Simulation summary

We ran PET-OMat-S (machine-learned potential) on NbLiSO$_6$ (space group No. 146) and found that its elastic constant C44 is 138.7 GPa, its Poisson's ratio (Hill average) is 0.173, its longitudinal speed of sound in a polycrystal is 8.598 km/s, its transverse speed of sound in a polycrystal is 5.408 km/s and its elastic Debye temperature is 825.7 K.
When ordered CdSe$_{0.125}$Te$_{0.875}$ (space group No. 115) is calculated with Stillinger-Weber (force field), the elastic constant C44 is 24.66 GPa, the Poisson's ratio (Hill average) is 0.294, the longitudinal speed of sound in a polycrystal is 3.499 km/s, the transverse speed of sound in a polycrystal is 1.890 km/s and the elastic Debye temperature is 195.6 K.
When Mg2Be2SSe3 (space group P3m1) is calculated with PET-OMAD-S (machine-learned potential), the elastic constant C44 is 11.78 GPa, the Poisson's ratio (Hill average) is 0.342, the longitudinal speed of sound in a polycrystal is 5.101 km/s, the transverse speed of sound in a polycrystal is 2.498 km/s and the elastic Debye temperature is 305.4 K.
When KHI2 (space group R-3m) is calculated with SevenNet-0 (machine-learned potential) (remark: doubtful: it relaxed to a cell whose proportions differ from the given one's by over 8%), the elastic constant C44 is 1.54 GPa, the Poisson's ratio (Hill average) is 0.363, the longitudinal speed of sound in a polycrystal is 1.933 km/s, the transverse speed of sound in a polycrystal is 0.895 km/s and the elastic Debye temperature is 81.27 K.
We ran PET-OMat-S (machine-learned potential) on ZnNi$_2$V (space group No. 123) and found that its elastic constant C44 is 107.9 GPa, its Poisson's ratio (Hill average) is 0.305, its longitudinal speed of sound in a polycrystal is 5.762 km/s, its transverse speed of sound in a polycrystal is 3.054 km/s and its elastic Debye temperature is 444.4 K.
When Pt$_5$W (space group No. 189) is calculated with SevenNet-0 (machine-learned potential), the elastic constant C44 is 44.78 GPa, the Poisson's ratio (Hill average) is 0.401, the longitudinal speed of sound in a polycrystal is 4.095 km/s, the transverse speed of sound in a polycrystal is 1.666 km/s and the elastic Debye temperature is 224.2 K.
We ran MACE-MPA-0 (machine-learned potential) on CsK2CeCl6 (space group R3) and found that its elastic constant C44 is 3.33 GPa, its Poisson's ratio (Hill average) is 0.370, its longitudinal speed of sound in a polycrystal is 2.478 km/s, its transverse speed of sound in a polycrystal is 1.125 km/s and its elastic Debye temperature is 111.6 K.
We ran PET-MAD-S 1.6 (machine-learned potential) on YRb$_3$Cl$_6$ (space group No. 148) and found that its elastic constant C44 is 4.67 GPa, its Poisson's ratio (Hill average) is 0.351, its longitudinal speed of sound in a polycrystal is 2.771 km/s, its transverse speed of sound in a polycrystal is 1.328 km/s and its elastic Debye temperature is 135.1 K.
We ran PET-OMat-S (machine-learned potential) on In3GaSb4 (space group P-4m2) and found that its elastic constant C44 is 25.95 GPa, its Poisson's ratio (Hill average) is 0.289, its Vickers hardness (empirical estimate) is 2.843 GPa, its longitudinal speed of sound in a polycrystal is 3.440 km/s, its transverse speed of sound in a polycrystal is 1.874 km/s and its elastic Debye temperature is 190.5 K.
We ran MACE-MPA-0 (machine-learned potential) on Sr3Sc2O7 (space group I4/mmm) and found that its elastic constant C44 is 27.53 GPa, its Poisson's ratio (Hill average) is 0.327, its longitudinal speed of sound in a polycrystal is 6.131 km/s, its transverse speed of sound in a polycrystal is 3.107 km/s and its elastic Debye temperature is 422.0 K.
When W$_5$Ta$_2$ (space group No. 166) is calculated with EAM (force field), the elastic constant C44 is 120.7 GPa, the Poisson's ratio (Hill average) is 0.299, the longitudinal speed of sound in a polycrystal is 4.882 km/s, the transverse speed of sound in a polycrystal is 2.615 km/s and the elastic Debye temperature is 342.5 K.
When ordered Sc$_{0.5}$In$_{0.125}$Al$_{0.375}$N (space group No. 160) is calculated with PET-MAD-S 1.6 (machine-learned potential), the elastic constant C44 is 151.7 GPa, the Poisson's ratio (Hill average) is 0.214, the longitudinal speed of sound in a polycrystal is 9.371 km/s, the transverse speed of sound in a polycrystal is 5.655 km/s and the elastic Debye temperature is 855.9 K.
We ran PET-OMAD-S (machine-learned potential) on InGa$_3$PBi$_3$ (space group No. 156) and found that its elastic constant C44 is 15.47 GPa, its Poisson's ratio (Hill average) is 0.338, its longitudinal speed of sound in a polycrystal is 3.026 km/s, its transverse speed of sound in a polycrystal is 1.496 km/s and its elastic Debye temperature is 160.9 K.
When TiTeHI (space group No. 160) is calculated with PET-OMat-S+D3(BJ) (machine-learned potential), the elastic constant C44 is 14.41 GPa and the Poisson's ratio (Hill average) is 0.238.
When Al$_2$AgV (space group No. 123) is calculated with PET-OMAD-S (machine-learned potential), the elastic constant C44 is 45.58 GPa, the Poisson's ratio (Hill average) is 0.354, the longitudinal speed of sound in a polycrystal is 5.549 km/s, the transverse speed of sound in a polycrystal is 2.636 km/s and the elastic Debye temperature is 358.4 K.
We ran MACE-MPA-0 (machine-learned potential) on Sr2Au2CoO2S2 (space group I4/mmm) and found that its elastic constant C44 is 20.48 GPa, its Poisson's ratio (Hill average) is 0.326, its longitudinal speed of sound in a polycrystal is 3.769 km/s, its transverse speed of sound in a polycrystal is 1.915 km/s and its elastic Debye temperature is 247.5 K.
We ran DFT (PBEsol) on La2AgAu (space group R3m) and found that its elastic constant C44 is 12.30 GPa, its Drude plasma energy (mean over directions) is 2.464 eV, its Drude plasma energy (in the basal plane) is 2.513 eV, its Drude plasma energy (along c) is 2.363 eV, its resistivity times mean free path, ρλ (mean over directions) is 15.91 10⁻¹⁶ Ω m² and its resistivity times mean free path, ρλ (in the basal plane) is 15.71 10⁻¹⁶ Ω m².
When TaNbZn (space group P4/nmm) is calculated with PET-MAD-S 1.6 (machine-learned potential) (remark: doubtful: the cell is unstable against strain in DFT), the elastic constant C44 is 16.52 GPa, the Poisson's ratio (Hill average) is 0.415, the longitudinal speed of sound in a polycrystal is 3.757 km/s, the transverse speed of sound in a polycrystal is 1.432 km/s and the elastic Debye temperature is 188.0 K.
We ran MACE-MPA-0 (machine-learned potential) on ordered Zn$_{0.2}$Hg$_{0.8}$Se$_{0.8}$Te$_{0.2}$ (space group No. 119) and found that its elastic constant C44 is 22.12 GPa, its Poisson's ratio (Hill average) is 0.343, its longitudinal speed of sound in a polycrystal is 2.908 km/s, its transverse speed of sound in a polycrystal is 1.422 km/s and its elastic Debye temperature is 152.1 K.
When YInSc$_5$N$_7$ (space group No. 160) is calculated with PET-OMat-S+D3(BJ) (machine-learned potential), the elastic constant C44 is 123.4 GPa, the Poisson's ratio (Hill average) is 0.219, the longitudinal speed of sound in a polycrystal is 8.386 km/s, the transverse speed of sound in a polycrystal is 5.029 km/s and the elastic Debye temperature is 726.1 K.
We ran PET-OMat-S (machine-learned potential) on GaIn$_2$P$_3$ (space group No. 146) and found that its elastic constant C44 is 30.29 GPa, its Poisson's ratio (Hill average) is 0.258, its Vickers hardness (empirical estimate) is 5.405 GPa, its longitudinal speed of sound in a polycrystal is 4.978 km/s, its transverse speed of sound in a polycrystal is 2.842 km/s and its elastic Debye temperature is 323.8 K.
When BiAsSe$_3$ (space group No. 160) is calculated with MACE-MPA-0+D3(BJ) (machine-learned potential), the elastic constant C44 is 22.88 GPa and the Poisson's ratio (Hill average) is 0.311.
When HgSrAsI (space group No. 166) is calculated with rVV10, the elastic constant C44 is 6.12 GPa and the Poisson's ratio (Hill average) is 0.320.
We ran MACE-MPA-0 (machine-learned potential) on Mg3Cd3Se5Te (space group P3m1) and found that its elastic constant C44 is 13.61 GPa, its Poisson's ratio (Hill average) is 0.337, its longitudinal speed of sound in a polycrystal is 3.739 km/s, its transverse speed of sound in a polycrystal is 1.855 km/s and its elastic Debye temperature is 200.1 K.